Calculated properties

Compound, Symmetry, Method, Result
Ca4Rh2Zn3, C2/m, r²SCAN, elastic stiffness C44 27.3 GPa; elastic stiffness C55 21.0 GPa; elastic stiffness C66 28.3 GPa; elastic stiffness C15 -4.1 GPa; elastic stiffness C25 -4.7 GPa; elastic stiffness C35 6.0 GPa
Rb3Mo10O30, "C2/m, #12", r²SCAN+U, average Bader volume of Rb 26.5 Å³; average Bader volume of Mo 9.3 Å³; average Bader volume of O 15.0 Å³
Sr9Co2Mn5O21, "C2/c, #15", r²SCAN+U, distance between the nearest manganese and oxygen atoms 1.82 Å; distance between the nearest cobalt and oxygen atoms 2.12 Å; distance between the nearest strontium and oxygen atoms 2.40 Å
KCuPaS3, "Cmcm, #63", r²SCAN, distance between the nearest copper and sulfur atoms 2.31 Å; distance between the nearest protactinium and sulfur atoms 2.75 Å; distance between the nearest potassium and sulfur atoms 3.23 Å